[r2SCAN meta-GGA] Al5Co2IrNi2 [Amm2, no. 38] (remark: doubtful: it includes the strain energy of another functional's geometry): ΔE_f = -0.67 eV/atom
[HSE06 hybrid DFT] As2Li3Y [P-3m1, no. 164]: min. optical phonon freq. at Γ (imag. as negative) = 129.8 cm^-1
[HSE06 hybrid DFT] RhCu6Pt [P-6m2]: min. optical phonon freq. at Γ (imag. as negative) = 71.15 cm^-1
[PET-OMat-S (machine-learned potential)] Co2Ni8Rh [C2/m, no. 12]: min. optical phonon freq. at Γ (imag. as negative) = 142.2 cm^-1
[RS-DDH] Al5Sb3Se3 [Pmm2, no. 25], under uniaxial strain of +2.4% in the [010] direction, other dimensions fixed: calculated E_gap = 1.48 eV
[r2SCAN meta-GGA] Sn2Hg2Se3Te [R3m] (remark: doubtful: it includes the strain energy of another functional's geometry): ΔE_f = -0.20 eV/atom
[r2SCAN0] Cu2H4RbTl [F-43m, no. 216]: calculated E_gap = 3.15 eV
[LAK] Pd4RhSc5 [P4/mmm, no. 123] (remark: doubtful: it includes the strain energy of another functional's geometry): ΔE_f = -0.85 eV/atom
[r2SCAN meta-GGA] NbRb3SeTe3 [R3m, no. 160]: directionally averaged hole effective mass (harmonic mean) = 0.890 m0, elastic tensor component C11 = 16.47 GPa, elastic tensor component C12 = 9.70 GPa, elastic tensor component C13 = 8.58 GPa, elastic tensor component C33 = 24.34 GPa
[MVS] CsCoS2 [R3m], on the lattice of CsIrS2: directionally averaged hole effective mass (harmonic mean) = 2.775 m0
[HSE06 hybrid DFT] Rb2FeSe2O6 [R-3m], on the lattice of K2FeSe2O6: maximum spin magnetic moment on a single atom = 3.685 Bohr magnetons
[r2SCAN meta-GGA] AsCaCu4Sb [Cmmm, no. 65], at 12 gigapascals: longest Cu–neighbour distance in the first coordination sphere = 2.777 angstrom, relative volume change = -9.980 %